First-principles data

According to r2SCAN+rVV10, reconstructed clean C54-TiSi2(001) after adsorption of 5.1 S per nm² (cell area 1.57 nm²) (remark: a rebuilt layer, which a real surface needn't reach; from a provisional projection) has a mean ICOHP prior to modification of the retained back-bonds to Si and Ti neighbours, for surface Ti later bound to 2 newly introduced S of -1.90 eV and a post-modification mean ICOHP of intact back-bonds to Si and Ti at surface Ti sites with 2 added S of -1.63 eV.